When cubic MnCoCuPb (F-43m) is calculated with WC, the calculated band gap is 0.00 eV.

We ran revPBE on hexagonal WC (P-6m2) (on the lattice of WN) and found that its calculated band gap is 0.00 eV. In the lab, unstrained WC (P-6m2) shows a band gap of 0 eV (a metal, no gap).

When cinnabar-type mercury telluride ((0001) in-plane biaxial strain of -2%) is calculated with GGA-PBEsol (remark: doubtful: the gap is so narrow that the bands may be crossed or inverted), the calculated band gap is 0.11 eV. Experimentally, unstrained HgTe (zincblende, F-43m) has a band gap of 0.0 eV (298 K, zero-gap, direct).

When trigonal CdZn<sub>2</sub>S<sub>3</sub> (P3m1) (-2.4% uniaxial strain parallel to [1-100]) is calculated with r²SCAN, the calculated band gap is 1.85 eV.

We ran GGA-PBE on 2H-cuprous aluminate (P6<sub>3</sub>/mmc) ((0001) in-plane biaxial strain of -1.2%) and found that its calculated band gap is 1.83 eV.

When rhombohedral TiVO<sub>3</sub> (R3c) is calculated with LAK, the calculated band gap is 0.49 eV.

When cubic silver(I) oxide (Pn-3m) is calculated with revPBE (remark: doubtful: so small a gap may close between the k-points), the calculated band gap is 0.09 eV. Experimentally, it has a band gap of 1.2 eV (300 K).

When a sheet of ZrSeTe is calculated with PW91, the calculated band gap is 0.41 eV.

We ran HSEsol on Cu2CdTiS4 (I-42m) and found that its calculated band gap is 1.74 eV.

We ran DFT-LDA on trigonal Ge<sub>2</sub>In<sub>2</sub>O<sub>5</sub> (P-3m1) and found that its calculated band gap is 0.27 eV.

When rhombohedral InGaPAs (R3m) ((0001) in-plane biaxial strain of -0.5%) is calculated with r2SCAN+D3(BJ), the calculated band gap is 0.40 eV.

We ran HSEsol on trigonal PbGeCO (P3m1) and found that its calculated band gap is 0.00 eV.